We ran r²SCAN with semicore states on an O atom (bonded to 3 Ga at 1.86 to 2.02 Å) in amorphous In-Ga-Zn oxide (In:Ga:Zn = 1:4:1) (defect-free, quenched sample 1) (remark: such values missed their lab check; a learned potential made the glass) and found that its quadrupole coupling C_Q of ¹⁷O is 4.77 MHz.
We ran r²SCAN ΔSCF on the P_{Si}-Vac_{C} associate in 4H-carborundum (4H polytype, charge +1, on the C site with 4 Si at 1.88 to 1.90 Å and the Si site with 4 C at 1.89 to 1.90 Å, atom: P with 3 C at 1.86 Å, part of the defect) (remark: such values missed their lab check, which had only other elements) and found that its core-level P 2p binding-energy shift (relative to P on Si's site at charge +1) is -2.01 eV, its initial-state part of the P 2p shift (relative to P on Si's site at charge +1) is -1.83 eV and its final-state (screening) part of the P 2p shift (relative to P on Si's site at charge +1) is -0.18 eV.
When acid hydrolysis of the Si–O bond in the low-k organosilicate cluster model Si(CH3)2(OH)-OSi(OH)3 by aqueous H3O⁺ (3 further explicit waters, etchant at 1 mol/L, associative path) is calculated with LC-ωPBE-D3(BJ)/SMD//B3LYP-D4 (remark: this method missed its lab check; in ωB97M-V/SMD it lies below a neighboring minimum, so is no barrier from that side; probably too high, as the hydronium must stay beside the bond), the Gibbs energy of the first transition state relative to the separated reactants (Si-O forms and H transfer, 25 °C) is 87.6 kJ/mol.
We ran optB88-vdW//r²SCAN+rVV10 on the reaction [C2F3O2]* + Ru(tmm)(CO)3 → [C2F3O2]Ru(tmm)(CO)2* + CO (Ru(tmm)(CO)3 = tricarbonyl(trimethylenemethane)ruthenium) at a full inhibitor layer of CF3COOH (bound by CF3COOH + OH* → C2O2F3* + H2O; 3.4 per nm²) on amorphous SiO2 with 4.1 OH/nm² (1.45 nm² cell) (remark: not checked against measurements; one patch of a glass that a learned potential made; the slab has a lower form) and found that its reaction energy (from the separated reactants to the adsorbed products) is 0.50 eV and its reaction energy (from the separated reactants to the separated products) is 0.94 eV.
When *NbBr5 + *SiCl3 → *NbBr4 + *SiBrCl3 on Si-terminated NbSi2(10-12) is calculated with r²SCAN+rVV10//rev-vdW-DF2 (remark: this method puts whole depositions too far uphill), the reaction energy (each species adsorbed separately) is 0.18 eV.
We ran PBE0-D3(BJ) on the gas-phase reaction SiH2(NHtBu)2 + HF → SiH2F(NHtBu) + tBuNH2 and found that its magnitude of the transition state's imaginary frequency is 387 cm-1, its F-H distance in the transition state (breaking bond) is 1.297 Å, its Si-N distance in the transition state (breaking bond) is 1.851 Å, its N-H distance in the transition state (forming bond) is 1.147 Å and its Si-F distance in the transition state (forming bond) is 2.318 Å.
When the gas-phase dissociative electron attachment e⁻ + InCl2(StBu) → InCl2 + StBu⁻ is calculated with PBE0-D3(BJ)//ωB97X-D3(BJ) (remark: not checked against measurements), the thermochemical threshold energy at 0 K is 0.92 eV.
When the reaction [C5H7O2]* + Hf(NMe2)4 → NMe2* + [C5H7O2]Hf(NMe2)3* (Hf(NMe2)4 = tetrakis(dimethylamido)hafnium) at a full inhibitor layer of acetylacetone (enol) (bound by Hacac → C5H7O2* + ½ H2; 3.4 per nm²), less one molecule per cell, on bare (100) face of TiN (1.78 nm² cell, gas at 10 Pa) is calculated with transition-state theory on r²SCAN+rVV10 (remark: not checked against measurements; other bonds change too; the product can fall back, so it assumes a further step that takes 1 s; with estimated vibrations), the log10 of the net rate per site in s⁻¹, ignoring competing reactions (150 °C) is -14.7, the log10 of the net rate per site in s⁻¹, ignoring competing reactions (250 °C) is -15.4 and the log10 of the net rate per site in s⁻¹, ignoring competing reactions (350 °C) is -16.2.